DFT results

CH3CH/C54-TiSi2(131) (Si/Ti-terminated, axis convention a < b < c) / rev-vdW-DF2 / minimum adsorbate–surface C–Si distance: 1.88 Å / minimum adsorbate–surface C–Ti distance: 2.23 Å / minimum adsorbate–surface H–Ti distance: 2.03 Å / maximum C–H bond distance in the adsorbate: 1.15 Å / length of the C–C bond in the adsorbed state: 1.51 Å
CH on Si-terminated NbSi2(10-12) with 2.0 N atoms per nm² preadsorbed, in-plane cell area 1.53 nm² / rev-vdW-DF2 (remark: the surface itself rearranges; the search may have missed a lower arrangement of the layer) / minimum adsorbate–surface C–Si distance: 1.82 Å / minimum adsorbate–surface C–Nb distance: 2.33 Å / adsorbate C–H bond length: 1.10 Å
CH3 adsorbed on Ni-terminated δ-Ni2Si(100) (axes b < a < c) precovered with 2.9 PF3 per nm², in-plane cell area 1.05 nm² / rev-vdW-DF2 / minimum adsorbate–surface C–Si distance: 1.97 Å / minimum adsorbate–surface C–Ni distance: 2.19 Å / minimum adsorbate–surface H–Ni distance: 1.80 Å / maximum C–H bond distance in the adsorbate: 1.15 Å
CH2CHCH2 on Si-terminated MnP-type RhSi(011) (cell axes b < a < c) pre-covered with 15.2 Si/nm², in-plane cell area 1.58 nm² / rev-vdW-DF2 / minimum adsorbate–surface C–Si distance: 1.91 Å / maximum C–H bond distance in the adsorbate: 1.11 Å / length of the C–C bond in the adsorbed state: 1.55 Å
cyclo[CCHCHCHCH] adsorbed on Si-terminated PtSi(011) (axes b < a < c) precovered with 15.8 Si per nm², in-plane cell area 1.58 nm² / rev-vdW-DF2 (remark: the surface itself rearranges; the search may have missed a lower arrangement of the layer) / minimum adsorbate–surface C–Si distance: 1.85 Å / longest C-C bond length in the adsorbate: 1.50 Å / maximum C–H bond distance in the adsorbate: 1.10 Å